cubic Ti<sub>3</sub>W<sub>5</sub> in Im-3m, No. 229 was studied in PET-OMAD-S (machine-learned potential), where its volume per atom equals 15.5 Å^3/atom.

Ti2GeSi3 in Pmm2 was studied in PBEsol, where its volume per atom equals 14.3 Å^3/atom.

Within PBEsol, monoclinic As<sub>2</sub>BrClMg<sub>2</sub>S<sub>4</sub> in Cm, No. 8 is found to have a theoretical bandgap energy of 1.55 eV.

cubic Al<sub>8</sub>HgPt<sub>3</sub> in Pm-3m, No. 221 was studied in PBEsol, where its minimum optical phonon frequency ω<sub>min</sub> at the Γ point (imaginary modes negative) equals 89.70 cm⁻¹.